Compound  Functional  Remark  log₁₀ of the rate coefficient in cm³ molecule⁻¹ s⁻¹ at 100 °C in the high-pressure limit  log₁₀ of the rate coefficient in cm³ molecule⁻¹ s⁻¹ at 200 °C in the high-pressure limit  log₁₀ of the rate coefficient in cm³ molecule⁻¹ s⁻¹ at 300 °C in the high-pressure limit  log₁₀ of the rate coefficient in cm³ molecule⁻¹ s⁻¹ at 400 °C in the high-pressure limit
the gas-phase protolysis IrCp(CO)2 + CH3OH → Ir(CH3O)(CO)2 + CpH  transition-state theory with Eckart tunneling on PBE0-D3(BJ)//ωB97X-D3(BJ)  the same calculation in ωB97M-V missed its lab check on rates  -30.4  -25.8  -23.0  -21.5
homogeneous gas-phase protolytic reaction between WF₆ and N₂H₄ producing W(NH₂NH)F₅ and HF  transition-state theory with Eckart tunneling on CCSD(T)//ωB97X-D3(BJ)  the same calculation in ωB97M-V missed its lab check on rates; its basis overbinds saddles with such heavy atoms, so the barrier is probably too low  -23.9  -21.8  -20.4  -19.3